At the r²SCAN+rVV10 level, the reaction O-H* + ZnEt2 → O-ZnEt* + C2H6 (ZnEt2 = diethylzinc) at a full inhibitor layer of butanethiol (bound by BuSH + OH* → C4H9S* + H2O; 3.3 per nm²), less one molecule per cell, on amorphous HfO2 with 6.7 OH per nm² (1.19 nm² cell) (remark: one patch of a glass that a learned potential made) shows a reacting H-C distance at the transition state of 1.44 Å, a reacting Zn-O distance at the transition state of 2.54 Å, a reacting O-H distance at the transition state of 1.22 Å and a reacting Zn-C distance at the transition state of 2.15 Å.